First-principles data

Mn2CoSn in F-43m, +2% biaxial strain in the (111) plane / SCAN (remark: doubtful: the run may have ended in a false, metastable or unconverged electronic or spin state) / spin polarization near the Fermi level: 60.67 % / largest on-site spin moment: 3.834 μB
LaAuZn2Ge in I4mm / PET-OMat-S (machine-learned potential) / bulk modulus K: 80 GPa